Simulation summary

With rSCAN, we obtain for ordered AlP₀.₂₅As₀.₇₅ (Amm2) an electron band mass of 0.31 mₑ.
Calculations on ordered Ta₀.₅Nb₀.₅N (Pc) with DFT (r2SCAN) (remark: doubtful) yield an electron band mass of 0.48 mₑ.
Calculations on IF₃ (P1̄) with vdW-DF-cx yield an electron band mass of 1.87 mₑ.
With EV93, we obtain for Sr3Sc2O6 (I4/mmm) (+4.5% shear strain between [100] and [001]) an electron band mass of 1.47 mₑ.
Calculations on C₂H₈FN₄O₄P (Cc) (uniaxial [001] strain of -1.5%) with r2SCAN+D3(BJ) (remark: doubtful) yield an electron band mass of 3.36 mₑ.
Calculations on fcc Ar (Fm-3m) with DFT (LDA) yield an electron band mass of 0.50 mₑ. In the lab, Ar (Fm-3m) shows an electron mass of 0.45 m_e (solid, from Wannier series of methyl iodide impurity, impurity absorption spectra).
Calculations on Sr₃Ge₂O₇ (I4/mmm) with DFT (r2SCAN) yield an electron band mass of 0.37 mₑ.
Calculations on LuYSi₂O₇ (C2) with DFT (PBEsol) yield an electron band mass of 0.48 mₑ.